DFT results

Crystal  Space group  Theory  Elongation of the equilibrium shape  Flatness of the equilibrium shape  Share of the equilibrium shape on its main form of face [%]  Mean surface energy of the equilibrium shape [J/m²]  Formation energy of a 5 nm particle [eV per atom]  Sphericity of the equilibrium shape
ZrTi3N  Pm-3m  r2SCAN  1  1  59  1.803  -0.525  0.92
In4Se3  Pnnm  r²SCAN+rVV10  1.24  1.11  23  0.48  -0.445  0.93